Within LDA, Pt_In in D019 Ti3In in P63/mmc (1 of 6 replaced) is found to have a density of electronic states g(E) within roughly 0.4 eV on either side of the Fermi level of 1.368 states/eV per atom.
S_Cl in Tl2TiFCl4 in P4/mmm (1 of 16 replaced) was studied in PBE0-1/3, where its computed largest energy gap near the Fermi level equals 3.762 eV, its computed highest occupied to lowest unoccupied eigenvalue gap equals 3.762 eV, its total magnetic moment per cell equals 3 Bohr magnetons and its largest atomic spin magnetic moment equals 0.766 Bohr magnetons.
AgInGa4Te8 in C2 was studied in r²SCAN, where its formation energy from the elements equals -0.40 eV per atom.
The (110) surface of SrZrPt2 in P4/mmm (12.0 Å film) was studied in r²SCAN, where its E_surf equals 0.94 J/m².
HgZn4SeTe4 in Cm was studied in HSE, where its average volume per atom equals 28.9 Å³ per atom.
Within HSE, RuIr3Co in C2/m (remark: doubtful: it includes the strain energy of another functional's geometry) is found to have a formation energy from the elements of -0.02 eV per atom.
Na substituting for Ta in TaMoN in P4/nmm (1 in 8) was studied in r²SCAN, where its substitution energy equals 1.71 eV.
A freestanding sheet of ordered GaTe0.5Se0.5 in P3m1 (3 ML) was studied in PBE0@PBE (remark: doubtful), where its ionization potential (IP) equals 5.15 eV.